Compound & Method & F-Si distance in the transition state (breaking bond) [Å] & Magnitude of the transition state's imaginary frequency (rigid slab) [cm-1] & Net Bader charge on the adsorbate in the transition state [e] & Zero-point correction to the forward barrier [eV] \\
\hline
SiH$_3$F(ads) → SiH$_3$(ads) + F(ads) on HfSi(210) (Si termination, b < c < a setting) & rev-vdW-DF2 & 2.22 & 221 & -1.00 & -0.07 \\